## methylated amorphous SiO2 (a model of SiOCH), with 2.8 Si-CH3 and 1.4 OH per nm², reaction HCOOH → CH2O2(CH3)* (in which the surface's Si-C bond parts, with what it took from the surface in brackets), 1.45 nm² cell, gas at 10 Pa
transition-state theory on ωB97M-V//r2SCAN+rVV10 results
remark: r2SCAN+rVV10 missed its lab check on sticking probabilities; one patch of a glass that a learned potential made; the slab may have a lower form; with estimated vibrations
log10 of the rate constant of the reaction from the adsorbed state in s⁻¹ (250 °C): -19.4

## a-HfO₂ with a surface OH coverage of 6.7 per nm², reaction O-H* + HfCp2Cl2 → O-Hf(C5H5)Cl2* + CpH (HfCp2Cl2 = dichlorobis(cyclopentadienyl)hafnium) at a full inhibitor layer of butanethiol (bound by BuSH + OH* → C4H9S* + H2O; 3.3 per nm²), less one molecule per cell,, 1.19 nm² cell, gas at 10 Pa
transition-state theory on HSE06-D3(BJ)//r2SCAN+rVV10 results
remark: not checked against measurements; from a constrained structure, not a true saddle; one patch of a glass that a learned potential made; with estimated vibrations
log10 of the rate constant of the reaction from the adsorbed state in s⁻¹ (250 °C): 0.0

## amorphous Si₃N₄ with 4.3 NH₂ and 4.3 NH per 100 Å² of surface, reaction [C2H3O2]* + Ru(dmpd)2 → dmpd* + [C2H3O2]Ru(dmpd) (Ru(dmpd)2 = bis(2,4-dimethylpentadienyl)ruthenium) at a full inhibitor layer of acetic acid (bound by AcOH + NH2* → C2H3O2* + NH3; 4.3 per nm²), less one molecule per cell,, 1.16 nm² cell, gas at 10 Pa
transition-state theory on HSE06-D3(BJ)//r2SCAN+rVV10 results
remark: not checked against measurements; from a constrained structure, not a true saddle; its edge-sharing tetrahedra may be unusually reactive; one patch of a glass that a learned potential made; the slab has a lower form; with estimated vibrations
log10 of the rate constant of the reaction from the adsorbed state in s⁻¹ (250 °C): -32.1

## a-Al₂O₃ with a surface OH coverage of 7.2 per nm², reaction O-H* + HfCp(OMe)3 → O-Hf(OMe)3* + CpH (HfCp(OMe)3 = (cyclopentadienyl)trimethoxohafnium), 1.11 nm² cell, gas at 10 Pa
transition-state theory on optB88-vdW//r2SCAN+rVV10 results
remark: r2SCAN+rVV10 missed its lab check on sticking probabilities; a higher saddle may lie on the way; a lower path may exist; crowded by its periodic images; one patch of a glass that a learned potential made; other bonds change too; the slab has a lower form; with estimated vibrations
log10 of the rate constant of the reaction from the adsorbed state in s⁻¹ (250 °C): 3.4

## bare TiN(100), reaction Mo(PhEt)2 → Mo(PhEt)* + PhEt* (Mo(PhEt)2 = bis(ethylbenzene)molybdenum) at a full inhibitor layer of acetylacetone (enol) (bound by Hacac → C5H7O2* + ½ H2; 3.4 per nm²), 1.78 nm² cell, gas at 10 Pa
transition-state theory on optB88-vdW//r2SCAN+rVV10 results
remark: not checked against measurements; a surface atom is drawn up, over an unknown barrier; from a constrained structure, not a true saddle; with estimated vibrations
log10 of the rate constant of the reaction from the adsorbed state in s⁻¹ (250 °C): -62.7

## W (110), bare, reaction Mo(NtBu)2(NMe2)2 → Mo(NtBu)(NMe2)2* + NtBu* (Mo(NtBu)2(NMe2)2 = bis(tert-butylimido)bis(dimethylamido)molybdenum) at a full inhibitor layer of butanal (bound by butanal → C4H7O* + ½ H2; 4.0 per nm²), less one molecule per cell,, 1.48 nm² cell, gas at 10 Pa
transition-state theory on optB88-vdW//r2SCAN+rVV10 results
remark: not checked against measurements; an unconfirmed saddle; its electronic state is in doubt; with estimated vibrations
log10 of the rate constant of the reaction from the adsorbed state in s⁻¹ (250 °C): -13.3

## Mo (110), bare, reaction MoO2(acac)2 → MoO2(acac)2* (between the inhibitors; MoO2(acac)2 = bis(acetylacetonato)dioxomolybdenum) at a full inhibitor layer of bis(dimethylamino)dimethylsilane (bound by SiMe2(NMe2)2 → SiC6H17N2* + ½ H2; 2.0 per nm²), 1.54 nm² cell, gas at 10 Pa
transition-state theory on optB88-vdW//r2SCAN+rVV10 results
remark: not checked against measurements; from a constrained structure, not a true saddle; the adsorbed precursor is ionized, so this holds only at about one per cell; the inhibitors move aside, over an unknown barrier; the top may be a constrained point on the way into the layer; with estimated vibrations
log10 of the rate constant of the reaction from the adsorbed state in s⁻¹ (250 °C): -1.5

## Ru (0001), bare, reaction HfCp(NMe2)3 → C11H22HfN3* + H* (by C-H scission; HfCp(NMe2)3 = (cyclopentadienyl)tris(dimethylamido)hafnium) at a full inhibitor layer of butylphosphonic acid (bound by BuPO3H2 → PC4H10O3* + ½ H2; 5.7 per nm²), 1.57 nm² cell, gas at 10 Pa
transition-state theory on optB88-vdW//r2SCAN+rVV10 results
remark: not checked against measurements; a surface atom is drawn up, over an unknown barrier; from a constrained structure, not a true saddle; the reference layer relaxed to a lower form; with estimated vibrations
log10 of the rate constant of the reaction from the adsorbed state in s⁻¹ (250 °C): -71.1